We ran optB88-vdW//rev-vdW-DF2 on *CH2CHCCH2 + *O → *CH2CHCCH + *OH on Mo(110) (remark: not checked against measurements) and found that its reaction energy (each species adsorbed separately) is 0.45 eV. We ran optB88-vdW//r2SCAN+rVV10 on the reaction Ru(EtCp)(dmpd) → C14H19Ru* + H* (by C-H scission; Ru(EtCp)(dmpd) = (2,4-dimethylpentadienyl)(ethylcyclopentadienyl)ruthenium) at a full inhibitor layer of pyridine (bound by pyridine → pyridine*; 2.5 per nm²), less one molecule per cell, on bare Ru(0001) surface (1.57 nm² surface unit cell) (remark: not checked against measurements) and found that its reaction energy (from the separated reactants to the adsorbed products) is -1.51 eV. When the reaction Ge-H* + PH3 → Ge-PH2* + H2 on 2×1 reconstruction of the Si0.5Ge0.5 (100) surface terminated with one hydrogen per dimerized atom (1.22 nm² surface unit cell) is calculated with r2SCAN+rVV10 (remark: not checked against measurements; one random arrangement of the alloy), the reaction energy (from the separated reactants to the adsorbed products) is -0.34 eV, the reaction energy (from the separated reactants to the separated products) is -0.32 eV and the desorption energy of the gaseous product is 0.03 eV. When the reaction SiH3N(C(CH3)(NCH(CH3)2))(CH(CH3)2)* → iPr-amd* + SiH3* on Ni-terminated δ-Ni2Si(100) (axes b < a < c) (iPr-amd: N,N'-diisopropylacetamidinate) is calculated with r2SCAN+rVV10//rev-vdW-DF2 (remark: not checked against measurements), the reaction energy (each species adsorbed separately) is -0.71 eV. When the dissociation of adsorbed SiH3F into adsorbed SiH2F and H on Ir(211) is calculated with RPBE//rev-vdW-DF2 (remark: not checked against measurements; a pose with a barely broken bond is lower), the reaction energy (each species adsorbed separately) is -1.76 eV. When dissociation of adsorbed TiHF3 into TiF3* and H* on Al-terminated Al3Ti(110) is calculated with optB88-vdW//rev-vdW-DF2 (remark: this method puts whole depositions too far uphill), the reaction energy (each species adsorbed separately) is 0.55 eV. When the elementary step Hf(NH)Cl* → Hf(NH)* + Cl* at the Hf/N-terminated (100) surface of HfN is calculated with r2SCAN+rVV10//rev-vdW-DF2 (remark: this method puts whole depositions too far uphill; the program warned about an electronic state), the reaction energy (each species adsorbed separately) is 0.88 eV. When the reaction TiCpNCl2* → TiNCl2* + (Cp)* on N/Ti-terminated TiN(100) is calculated with optB88-vdW//rev-vdW-DF2 (remark: this method puts whole depositions too far uphill), the reaction energy (each species adsorbed separately) is -0.17 eV. When the surface reaction CHCHC_ads → CHC_ads + CH_ads on RuAl(100), Al termination is calculated with rev-vdW-DF2 (remark: not checked against measurements), the reaction energy (each species adsorbed separately) is 1.02 eV. We ran RPBE//rev-vdW-DF2 on the dissociation of adsorbed AlHF2 into adsorbed AlHF and F on W(110) (remark: this method puts whole depositions too far uphill) and found that its reaction energy (each species adsorbed separately) is 0.36 eV. We ran r2SCAN+rVV10//rev-vdW-DF2 on the reaction Co(acac)2* + H* → Co(acac)* + Hacac* on Si-terminated CoSi2(111) (Hacac: acetylacetone (enol), acac: acetylacetonate) (remark: this method puts whole depositions too far uphill) and found that its reaction energy (each species adsorbed separately) is -0.01 eV. We ran rev-vdW-DF2 on the reaction NO* → N* + O* on Si-terminated C49-TiSi2(021) (axes a < c < b) (remark: not checked against measurements; the surface itself rearranges) and found that its reaction energy (each species adsorbed separately) is -3.32 eV. When Rh–CH2CHCH bond cleavage in adsorbed Rh(CH2CHCH), giving Rh* + CH2CHCH*, on Rh(111) is calculated with rev-vdW-DF2 (remark: this method puts whole depositions too far uphill), the reaction energy (each species adsorbed separately) is 0.42 eV. We ran r2SCAN+rVV10//rev-vdW-DF2 on dissociation of adsorbed SiCl2F into SiClF* and Cl* on Si-terminated NbSi2(10-12) (remark: not checked against measurements) and found that its reaction energy (each species adsorbed separately) is -0.41 eV. When the elementary step Ta(CH3O)N* → Ta(CH3O)* + N* over the nitrogen-terminated (10-11) facet of ε-phase TaN is calculated with RPBE//rev-vdW-DF2 (remark: this method puts whole depositions too far uphill), the reaction energy (each species adsorbed separately) is 0.80 eV. We ran RPBE//rev-vdW-DF2 on the splitting of surface-bound HI into adsorbed hydrogen and iodine atoms on Si-terminated tetragonal MoSi2(112) (remark: not checked against measurements) and found that its reaction energy (each species adsorbed separately) is -1.82 eV. When the dissociation of adsorbed CH2C(O)CH2O into adsorbed CH2C(CH2)O and O on Cu(111) is calculated with r2SCAN+rVV10//rev-vdW-DF2 (remark: not checked against measurements), the reaction energy (each species adsorbed separately) is 0.13 eV. We ran RPBE//r2SCAN+rVV10 on the reaction BH2* + H* → BH* + H2(g) (elimination from an adsorbed fragment; the group's H leaves with the other site's H, and its B atom bonds to that site) at two bonded surface atoms (Si-BH2 and Si-H) on otherwise H-terminated Si(110) (1.25 nm² surface cell) (remark: not checked against measurements) and found that its reaction energy (to the separated products) is 1.61 eV, its reaction energy (to the adsorbed products, before desorption) is 1.62 eV and its desorption energy of the gaseous product is -0.01 eV. We ran optB88-vdW//rev-vdW-DF2 on the reaction CHNH* → CNH* + H* on Al/Rh-terminated RhAl(110) (remark: not checked against measurements) and found that its reaction energy (each species adsorbed separately) is 0.11 eV. We ran rev-vdW-DF2 on MoOCl2* → MoOCl* + Cl* on the Mo/N-terminated β-Mo2N(001) surface (remark: this method puts whole depositions too far uphill) and found that its reaction energy (each species adsorbed separately) is -0.55 eV. We ran RPBE//rev-vdW-DF2 on the elementary step Ni(CH2CHCH2)* → Ni(CH2CHCH)* + H* at the Ni/Si-terminated (111) surface of NiSi (remark: this method puts whole depositions too far uphill) and found that its reaction energy (each species adsorbed separately) is -0.03 eV. When TaI* + * → Ta* + I* on Al-terminated Al3Ta(110), with * a surface site is calculated with optB88-vdW//rev-vdW-DF2 (remark: this method puts whole depositions too far uphill), the reaction energy (each species adsorbed separately) is 0.66 eV. When the etch step (*O)3Si(CH3) + H2O(g) → (*O)2Si(CH3)(OH) + *OH (H2O breaking the Si-O back bond) on amorphous SiO2 with 4.1 Si-CH3 per nm² (at the Si that starts bonded to O at 1.61, O at 1.64, O at 1.66 and C at 1.84 Å, whose 1.66 Å bond breaks, 1.45 nm² cell) is calculated with rev-vdW-DF2//r2SCAN+rVV10 (remark: not checked against measurements; may include the release of crowding strain; one patch of a glass that a learned potential made; one site of one small amorphous model), the reaction energy (from the separated reactants to the product) is -1.07 eV. We ran HSE06-D3(BJ)//r2SCAN+rVV10 on the reaction C6H11* + H2 → C6H12 + H* at a full inhibitor layer of 3-hexyne (bound by hexyne + H* → C6H11*; 2.5 per nm²) on amorphous HfO2 with 6.7 OH per nm² (1.19 nm² cell) (remark: r2SCAN+rVV10 missed its lab check on layers' densities and losses; one patch of a glass that a learned potential made) and found that its reaction energy (from the separated reactants to the separated products) is -0.25 eV. When the reaction O-H* + SiCl4 → O-SiCl3* + HCl on amorphous Si2N2O surface model with NH2, OH and NH groups at respective areal densities of 1.7, 3.4 and 3.4 nm⁻² (1.18 nm² surface unit cell) is calculated with rev-vdW-DF2//r2SCAN+rVV10 (remark: not checked against measurements; its edge-sharing tetrahedra may be unusually reactive; one patch of a glass that a learned potential made; the slab has a lower form), the reaction energy (from the separated reactants to the adsorbed products) is -0.48 eV, the reaction energy (from the separated reactants to the separated products) is -0.53 eV and the desorption energy of the gaseous product is -0.05 eV. When the reaction NH2* + H* → NH3(g) (recombinative desorption) at two neighbouring top atoms (Ga-NH2 and Ga-H) on H/GaN(0001), with the reaction site excluded from the H coverage (fractional H surface coverage 0.75, slab supercell with 1.05 nm² surface area per side) is calculated with rev-vdW-DF2//r2SCAN+rVV10 (remark: not checked against measurements; the surface rearranged as it relaxed), the reaction energy (to the separated products) is 2.64 eV, the reaction energy (to the adsorbed products, before desorption) is 0.96 eV and the desorption energy of the gaseous product is 1.68 eV. When the reaction [C2H2N3]* + Mo(CO)6 → [C2H2N3]Mo(CO)5* + CO at a full inhibitor layer of 1,2,4-triazole (bound by triazole + OH* → C2H2N3* + H2O; 2.7 per nm²) on amorphous Al2O3 with 7.2 OH per nm² (1.11 nm² cell) is calculated with ωB97M-V//r2SCAN+rVV10 (remark: not checked against measurements; one patch of a glass that a learned potential made; the slab has a lower form), the reaction energy (from the separated reactants to the adsorbed products) is 0.07 eV and the reaction energy (from the separated reactants to the separated products) is 0.28 eV. When the elementary step CH3NHCHCH2* → CH3NHCHCH* + H* at the Co/Si-terminated (100) surface of CoSi is calculated with rev-vdW-DF2 (remark: not checked against measurements), the reaction energy (each species adsorbed separately) is 0.55 eV. When the elementary step C2H5* → C2H4* + H* at the Al/Ni-terminated (110) surface of NiAl is calculated with rev-vdW-DF2 (remark: not checked against measurements), the reaction energy (each species adsorbed separately) is 0.06 eV.